We ran HSE06 (relaxed in HSE06) on N occupying the oxygen site in amorphous 3:1:2 In-Ga-Zn oxide (site mean) (remark: a learned potential made the glass; not checked against measurements, and a related check on crystals missed; the sites that gave a value needn't be typical) and found that its energy of the oxygen vacancy filling reaction with half a molecule of N<sub>2</sub> (defect charge 0 unfilled and -1 filled, Fermi level at the conduction band minimum, negative if favoured) is 1.01 eV and its energy of the oxygen vacancy filling reaction with half a molecule of N<sub>2</sub> (defect charge +2 unfilled and -1 filled, Fermi level at the conduction band minimum, negative if favoured) is 0.98 eV.

When F occupying the oxygen site in a-InGaZnO<sub>4</sub> (site mean) is calculated with r2SCAN (remark: a learned potential made the glass; not checked against measurements), the energy of the oxygen vacancy filling reaction with half a molecule of F<sub>2</sub> (defect charge 0 unfilled and +1 filled, Fermi level at the conduction band minimum, negative if favoured) is -4.83 eV and the energy of the oxygen vacancy filling reaction with half a molecule of F<sub>2</sub> (defect charge +2 unfilled and +1 filled, Fermi level at the conduction band minimum, negative if favoured) is -4.50 eV.

When O-site F in amorphous In-Zn mixed oxide ([In]:[Zn] = 5:1) (on a threefold-coordinated O site with Zn (1.86, 1.98 Å) and In (2.04 Å) neighbors in the pristine host) is calculated with r2SCAN (remark: a learned potential made the glass; not checked against measurements; one site in one model), the energy of the oxygen vacancy filling reaction with half a molecule of F<sub>2</sub> (defect charge 0 unfilled and +1 filled, Fermi level at the conduction band minimum, negative if favoured) is -4.06 eV and the energy of the oxygen vacancy filling reaction with half a molecule of F<sub>2</sub> (defect charge +2 unfilled and +1 filled, Fermi level at the conduction band minimum, negative if favoured) is -4.47 eV.

We ran HSE06 on N on O's site in amorphous In-Ga-Zn oxide (In:Ga:Zn = 10:1:1) (at an O site originally bonded to In at 2.09 Å, In at 2.15 Å, In at 2.18 Å) (remark: a learned potential made the glass; not checked against measurements, and a related check on crystals missed; one site in one model) and found that its energy of the oxygen vacancy filling reaction with half a molecule of N<sub>2</sub> (defect charge 0 unfilled and -1 filled, Fermi level at the conduction band minimum, negative if favoured) is 0.94 eV and its energy of the oxygen vacancy filling reaction with half a molecule of N<sub>2</sub> (defect charge +2 unfilled and -1 filled, Fermi level at the conduction band minimum, negative if favoured) is 1.33 eV.

We ran DD-PBE0 on F occupying the oxygen site in amorphous 3:1:1 In-Ga-Zn oxide (O site originally coordinated by three In atoms at 2.03, 2.06 and 2.09 Å) (remark: a learned potential made the glass; not checked against measurements; one site in one model) and found that its energy of the oxygen vacancy filling reaction with half a molecule of F<sub>2</sub> (defect charge 0 unfilled and +1 filled, Fermi level at the conduction band minimum, negative if favoured) is -4.27 eV and its energy of the oxygen vacancy filling reaction with half a molecule of F<sub>2</sub> (defect charge +2 unfilled and +1 filled, Fermi level at the conduction band minimum, negative if favoured) is -4.71 eV.

We ran HISS on F on O's site in amorphous In-Ga-Zn oxide (In:Ga:Zn = 2:3:1) (at an O site originally bonded to Ga at 1.86 Å, Ga at 1.87 Å, In at 2.30 Å) (remark: a learned potential made the glass; not checked against measurements; one site in one model) and found that its energy of the oxygen vacancy filling reaction with half a molecule of F<sub>2</sub> (defect charge 0 unfilled and +1 filled, Fermi level at the conduction band minimum, negative if favoured) is -4.40 eV and its energy of the oxygen vacancy filling reaction with half a molecule of F<sub>2</sub> (defect charge +2 unfilled and +1 filled, Fermi level at the conduction band minimum, negative if favoured) is -5.36 eV.

When F occupying the oxygen site in amorphous 1:1:4 In-Ga-Zn oxide (on a threefold-coordinated O site with Ga (1.85, 1.85 Å) and Zn (1.92 Å) neighbors in the pristine host) is calculated with DD-PBE0 (remark: a learned potential made the glass; not checked against measurements; one site in one model), the energy of the oxygen vacancy filling reaction with half a molecule of F<sub>2</sub> (defect charge 0 unfilled and +1 filled, Fermi level at the conduction band minimum, negative if favoured) is -4.11 eV and the energy of the oxygen vacancy filling reaction with half a molecule of F<sub>2</sub> (defect charge +2 unfilled and +1 filled, Fermi level at the conduction band minimum, negative if favoured) is -5.16 eV.

When O-site Cl in amorphous In-Zn mixed oxide ([In]:[Zn] = 1:2) (at an O position whose bonds measured 1.95 and 2.03 Å to Zn and 2.12 and 2.51 Å to In before the defect was created) is calculated with HSE06 (remark: a learned potential made the glass; not checked against measurements; one site in one model), the energy of the oxygen vacancy filling reaction with half a molecule of Cl<sub>2</sub> (defect charge 0 unfilled and +1 filled, Fermi level at the conduction band minimum, negative if favoured) is -2.29 eV and the energy of the oxygen vacancy filling reaction with half a molecule of Cl<sub>2</sub> (defect charge +2 unfilled and +1 filled, Fermi level at the conduction band minimum, negative if favoured) is -1.96 eV.

When O-site N in amorphous In-Zn mixed oxide ([In]:[Zn] = 1:1) (where the host O had one 1.97 Å bond to Zn and three bonds to In of 2.17, 2.17 and 2.22 Å) is calculated with HSE06 (remark: a learned potential made the glass; not checked against measurements, and a related check on crystals missed; one site in one model), the energy of the oxygen vacancy filling reaction with half a molecule of N<sub>2</sub> (defect charge 0 unfilled and -1 filled, Fermi level at the conduction band minimum, negative if favoured) is 0.92 eV and the energy of the oxygen vacancy filling reaction with half a molecule of N<sub>2</sub> (defect charge +2 unfilled and -1 filled, Fermi level at the conduction band minimum, negative if favoured) is 1.54 eV.

We ran r2SCAN on F occupying the oxygen site in amorphous 1:2:1 In-Ga-Zn oxide (O site, d(O–Ga) = 1.95, 1.98 Å, d(O–Zn) = 2.03 Å and d(O–In) = 2.16 Å in the defect-free cell) (remark: a learned potential made the glass; not checked against measurements; one site in one model; includes a lasting rearrangement of the glass) and found that its energy of the oxygen vacancy filling reaction with half a molecule of F<sub>2</sub> (defect charge 0 unfilled and +1 filled, Fermi level at the conduction band minimum, negative if favoured) is -4.79 eV and its energy of the oxygen vacancy filling reaction with half a molecule of F<sub>2</sub> (defect charge +2 unfilled and +1 filled, Fermi level at the conduction band minimum, negative if favoured) is -4.75 eV.

We ran DD-PBE0 on O-site F in amorphous Ga-Zn mixed oxide ([Ga]:[Zn] = 1:5) (O site originally coordinated by four Zn atoms at 1.90, 1.95, 1.99 and 2.06 Å) (remark: a learned potential made the glass; not checked against measurements; one site in one model) and found that its energy of the oxygen vacancy filling reaction with half a molecule of F<sub>2</sub> (defect charge 0 unfilled and +1 filled, Fermi level at the conduction band minimum, negative if favoured) is -3.58 eV and its energy of the oxygen vacancy filling reaction with half a molecule of F<sub>2</sub> (defect charge +2 unfilled and +1 filled, Fermi level at the conduction band minimum, negative if favoured) is -5.12 eV.

When F on O's site in amorphous In-Ga oxide (In:Ga = 1:2) (at an O site originally bonded to Ga at 1.86 Å, Ga at 1.87 Å, Ga at 2.06 Å) is calculated with r2SCAN (remark: a learned potential made the glass; not checked against measurements; one site in one model), the energy of the oxygen vacancy filling reaction with half a molecule of F<sub>2</sub> (defect charge 0 unfilled and +1 filled, Fermi level at the conduction band minimum, negative if favoured) is -5.01 eV and the energy of the oxygen vacancy filling reaction with half a molecule of F<sub>2</sub> (defect charge +2 unfilled and +1 filled, Fermi level at the conduction band minimum, negative if favoured) is -4.34 eV.